Simulation summary

rearranged m-ZrO2(001) slab with HCl adsorbed on the bare surface at an areal density of 0.9 nm⁻², lateral cell area of 1.07 nm²; r2SCAN+rVV10 (remark: from a provisional projection); initial mean ICOHP of intact Zr–O backbonds, surface Zr later bonded to 1 added Cl: -4.78 eV; final-state average ICOHP of the unbroken back bonds to O of surface Zr atoms having 1 added Cl neighbours: -4.35 eV
α-quartz SiO2(10-10) with 7.6 vicinal silanols per nm², after replacing 0.8 OH per nm² by F, lateral cell area of 1.31 nm²; r2SCAN+rVV10 (remark: from a provisional projection); initial mean ICOHP of intact Si–O backbonds, surface Si later bonded to 1 added F: -9.13 eV; final-state average ICOHP of the unbroken back bonds to O of surface Si atoms having 1 added F neighbours: -9.33 eV